First-principles data

r2SCAN+SOC gives a Si substitutional on Bi (Si_{Bi}) in BiAuPd2 (Fm-3m) (1 of 8 replaced) a density of states within about 0.4 eV of the Fermi energy of 0.371 states/eV per atom.

MS-B86bl gives Zn3Sr (Pmmn) a density of states within about 0.4 eV of the Fermi energy of 0.446 states/eV per atom.

vdW-DF3-opt2 gives an Au substitutional on Mo (Au_{Mo}) in MoZrSi (Pnma) (with 25% gold) a density of states within about 0.4 eV of the Fermi energy of 0.555 states/eV per atom.

HSE06 hybrid DFT gives Al2V3C (P4132) a density of states within about 0.4 eV of the Fermi energy of 0.364 states/eV per atom.

HISS predicts that a neutral As vacancy (site 1 of 2) in Y6As3TeS2 (C2/m) (36-atom cell) has a density of states within about 0.4 eV of the Fermi energy of 0.327 states/eV per atom.

HSE06 hybrid DFT gives Nb5Ga4 (P63/mcm) a density of states within about 0.4 eV of the Fermi energy of 0.340 states/eV per atom.

DFT (PBEsol) predicts that a Pd substitutional on Cu (Pd_{Cu}) in Al7Cu2Hf3 (C2/m) (1 of 6 replaced) has a density of states within about 0.4 eV of the Fermi energy of 0.332 states/eV per atom.

HSE03 gives a neutral missing Al atom (V_{Al}) in AlCuAg2 (P2/m) (32-atom host supercell) a density of states within about 0.4 eV of the Fermi energy of 0.247 states/eV per atom.

r2SCAN+D3(BJ) predicts that a Si substitutional on Sn (Si_{Sn}) in SnGaBiTe (R3m) (1 of 7 replaced) has a density of states within about 0.4 eV of the Fermi energy of 0.070 states/eV per atom.

EV93 predicts that a neutral S vacancy (next to 2 Co) in CsYbCoS3 (Cmcm) (36-atom cell) (remark: 4f moments left out) has a density of states within about 0.4 eV of the Fermi energy of 0.496 states/eV per atom, an electron spin polarization in an energy window around E_F of -3.31 %, a net magnetic moment of the simulation cell (spin only) of 10.51 μ_B and a largest on-site spin moment of 1.960 μ_B.

DFT-LDA gives a Ni substitutional on Ru (Ni_{Ru}) (site 3 of 7) in Ir5Ru7 (P3m1) (with 14.3% nickel) a density of states within about 0.4 eV of the Fermi energy of 0.988 states/eV per atom.

HSE06 hybrid DFT predicts that an Au substitutional on Ag (Au_{Ag}) (14-fold site) in Cu4Ag8La (C2/m) (1 of 16 replaced) has a density of states within about 0.4 eV of the Fermi energy of 0.295 states/eV per atom.

r2SCAN meta-GGA gives a Si substitutional on Ge (Si_{Ge}) (site 2 of 2) in GaFe15Ge4 (P4/mmm) (with 25% silicon) a density of states within about 0.4 eV of the Fermi energy of 0.471 states/eV per atom, an electron spin polarization in an energy window around E_F of -4.32 %, a net magnetic moment of the simulation cell (spin only) of 38.1 μ_B and a largest on-site spin moment of 2.734 μ_B.

DFT (PBEsol) gives a Pd substitutional on Pt (Pd_{Pt}) in PtBa6As2 (P-1) (1 of 4 replaced) a density of states within about 0.4 eV of the Fermi energy of 0.776 states/eV per atom.

HISS gives a Ni substitutional on Pd (Ni_{Pd}) (next to 6 Sn and 3 Y) in SnPdY (P31m) (1 of 9 replaced) a density of states within about 0.4 eV of the Fermi energy of 0.295 states/eV per atom.

r2SCAN meta-GGA gives MoNi7 (Amm2) a density of states within about 0.4 eV of the Fermi energy of 1.385 states/eV per atom.

AM05 gives Ag2Ti (P6/mmm) a density of states within about 0.4 eV of the Fermi energy of 0.827 states/eV per atom.

optPBE-vdW predicts that V5Pd (Cmmm) has a density of states within about 0.4 eV of the Fermi energy of 1.111 states/eV per atom.

r2SCAN meta-GGA gives Al2Cr (Cmcm) a density of states within about 0.4 eV of the Fermi energy of 0.318 states/eV per atom and a largest on-site spin moment of 2.401 μ_B.

TM gives SnInMg14 (P4/mmm) a density of states within about 0.4 eV of the Fermi energy of 0.415 states/eV per atom.

mBEEF predicts that a neutral missing Ir atom (V_{Ir}) in AgIrZrSc (F-43m) (32-atom host supercell) (remark: doubtful: the cell isn't fully relaxed) has a density of states within about 0.4 eV of the Fermi energy of 0.724 states/eV per atom.

r2SCAN+SOC gives Ta2AlC MAX phase (P63/mmc) a density of states within about 0.4 eV of the Fermi energy of 0.304 states/eV per atom.

DFT (PBEsol) gives a neutral missing Zn atom (V_{Zn}) (site 1 of 3) in Zn4La (Cmcm) (30-atom host supercell) a density of states within about 0.4 eV of the Fermi energy of 0.646 states/eV per atom.

r2SCAN+D3(BJ)+SOC predicts that AlCu3S4 (I-42m) has a density of states within about 0.4 eV of the Fermi energy of 0.615 states/eV per atom.